Calculated properties

tetragonal NaMg4 in I4/mmm, no. 139 / r2SCAN / E_form 0.15 eV/atom
tetragonal Fe3IrCd in P4/mmm, no. 123 / r2SCAN / E_form 0.03 eV/atom
orthorhombic Na2CoAlO4 in Imma, no. 74 / r2SCAN / E_form -2.12 eV/atom
monoclinic BaMnCrO6 in Pc, no. 7 / r2SCAN+U / E_form -2.25 eV/atom
SrNiC in Cmce / r2SCAN / E_form -0.10 eV/atom
NbVO4F2 in P31 / r2SCAN+rVV10 / E_form -2.89 eV/atom
monoclinic V2WO7 in Cm, no. 8 / r2SCAN+U+rVV10 / E_form -2.31 eV/atom
Bi3GaSe6 in P3m1 / r2SCAN+rVV10 / E_form -0.46 eV/atom